{"compound": "Ca2Mg3Zn", "space_group": "P63/mmc", "system": "neutral Mg-on-Zn antisite, 36-atom cell", "method": "DFT (r2SCAN)", "average outward movement of the atoms coordinating the defect site [angstrom]": 0.094, "maximum atomic displacement in the host lattice [angstrom]": 0.098}
{"compound": "Cu7BiO12", "space_group": "Im-3", "system": "neutral Cu vacancy (6-fold site), 40-atom cell", "method": "DFT (r2SCAN)", "average outward movement of the atoms coordinating the defect site [angstrom]": 0.100, "maximum atomic displacement in the host lattice [angstrom]": 0.422}
{"compound": "Sr₃HfNb₂O₉", "space_group": "No. 123", "system": "neutral V_Sr (site 1 of 2), cell size N_atoms = 30", "method": "DFT (r2SCAN)", "average outward movement of the atoms coordinating the defect site [angstrom]": 0.085, "maximum atomic displacement in the host lattice [angstrom]": 0.221}
{"compound": "NbSi₇C₈", "space_group": "No. 115", "system": "neutral V_Nb, cell size N_atoms = 64", "method": "DFT (r2SCAN)", "average outward movement of the atoms coordinating the defect site [angstrom]": 0.034, "maximum atomic displacement in the host lattice [angstrom]": 0.088}
{"compound": "ScMnRuSi2", "space_group": "I-4m2", "system": "neutral Mn-on-Sc antisite, 25-atom cell", "method": "DFT (r2SCAN)", "average outward movement of the atoms coordinating the defect site [angstrom]": -0.005, "maximum atomic displacement in the host lattice [angstrom]": 0.016}
{"compound": "Ag5Al", "space_group": "Pmmn", "system": "neutral Ag vacancy (site 2 of 3), 24-atom cell", "method": "DFT (r2SCAN)", "average outward movement of the atoms coordinating the defect site [angstrom]": -0.040, "maximum atomic displacement in the host lattice [angstrom]": 0.114}
{"compound": "Zr8CN7", "space_group": "P4/mmm", "system": "neutral N vacancy (site 4 of 4), 32-atom cell", "method": "DFT (r2SCAN)", "average outward movement of the atoms coordinating the defect site [angstrom]": 0.030, "maximum atomic displacement in the host lattice [angstrom]": 0.040}
{"compound": "In3GaAl3As7", "space_group": "Imm2", "system": "neutral As vacancy (site 5 of 7), 28-atom cell", "method": "DFT (PBEsol)", "average outward movement of the atoms coordinating the defect site [angstrom]": -0.187, "maximum atomic displacement in the host lattice [angstrom]": 0.775}